Simulation summary

U2Co2Al (P4/mbm) by GGA-PBEsol -> lattice constant a 6.999 Å, lattice constant c 3.338 Å, density 12.61 g/cm³, mean distance to the nearest neighbour 2.562 Å, shortest distance between two atoms 2.524 Å [experimental value: a = 7.091, c = 3.461 Å (U3Si2 type), density = 11.85 g/cm³ (U3Si2 type, X-ray density)]
C1 N1 Zr2 (P3m1) by r²SCAN -> lattice constant a 3.294 Å, lattice constant c 16.10 Å
Nb5 Si4 (P6<sub>3</sub>/mcm), substitutional As on the Si site (AsSi) (8-fold site), substituted fraction x = 1/16 by r²SCAN -> lattice constant a 7.831 Å, lattice constant c 5.341 Å, mean distance from the doped site to its 8 nearest neighbours 2.581 Å, change in volume per atom 0.550 %
N7 Sc5 Y2 (Immm) by r²SCAN -> lattice constant a 3.258 Å, lattice constant b 4.639 Å, lattice constant c 22.88 Å
Ag1 Cd1 Cu1 S4 Si1 (I-4), substitutional Cl on the S site (ClS), substituted fraction x = 1/16 by r²SCAN -> lattice constant a 5.679 Å, lattice constant c 10.45 Å, mean distance from the doped site to its 4 nearest neighbours 2.843 Å, change in volume per atom 2.477 %
Al2 C4 Ta5 Zr1 (P-3m1), substitutional vanadium on the Ta site (site 3 of 3), substituted fraction x = 1/20 by r²SCAN -> lattice constant a 3.120 Å, lattice constant c 19.17 Å, mean distance from the doped site to its 6 nearest neighbours 2.186 Å, change in volume per atom -0.572 %
Zn2SiO4-V (Imma), Mn substituting for Si, 1 in 4 by r²SCAN -> lattice constant a 5.752 Å, lattice constant b 11.73 Å, lattice constant c 8.339 Å, mean distance from the doped site to its 4 nearest neighbours 1.793 Å, change in volume per atom 1.663 %
barium indate (C2/c) by r²SCAN -> lattice constant a 10.41 Å, lattice constant b 5.986 Å, lattice constant c 10.40 Å
Bi2 In3 Sb1 Te9 (Cm) by HSE06+D3 -> lattice constant a 7.383 Å, lattice constant b 12.88 Å, lattice constant c 10.64 Å, density 6.897 g/cm³, mean distance to the nearest neighbour 2.932 Å, β of the conventional cell 104.7 °
MgCdHgS3 (Cm), Zn substituting for Hg (site 2 of 2), 1 in 4 by r²SCAN -> lattice constant a 21.20 Å, lattice constant b 4.095 Å, lattice constant c 6.665 Å, mean distance from the doped site to its 4 nearest neighbours 2.371 Å, change in volume per atom -2.294 %
rocksalt aluminum nitride, substitutional Zn on the Al site (ZnAl), substituted fraction x = 1/16 by r²SCAN -> lattice constant a 4.053 Å, mean distance from the doped site to its 6 nearest neighbours 2.101 Å, change in volume per atom 1.404 %
Rh6 Sb1 Sn1 (Fm-3m) by r²SCAN -> lattice constant a 7.851 Å
titanium monosulfide (P6<sub>3</sub>/mmc), substitutional Ta on the Ti site (TaTi), substituted fraction x = 1/18 by r²SCAN -> lattice constant a 3.263 Å, lattice constant c 6.440 Å, mean distance from the doped site to its 6 nearest neighbours 2.501 Å, change in volume per atom 0.105 %
Ba1 Bi1 F1 Mg1 (P4/nmm), substitutional S on the F site (SF), substituted fraction x = 1/8 by r²SCAN -> lattice constant a 4.679 Å, lattice constant c 10.27 Å, mean distance from the doped site to its 4 nearest neighbours 2.870 Å, change in volume per atom 4.331 %
Co1 Ni1 (P-6m2) by GGA-PBEsol -> lattice constant a 2.451 Å, lattice constant c 3.991 Å, density 9.407 g/cm³, mean distance to the nearest neighbour 2.446 Å, shortest distance between two atoms 2.446 Å
Ga4Al19InP12Sb12 (Cm) by HSE -> lattice constant a 11.62 Å, lattice constant b 16.47 Å, lattice constant c 13.67 Å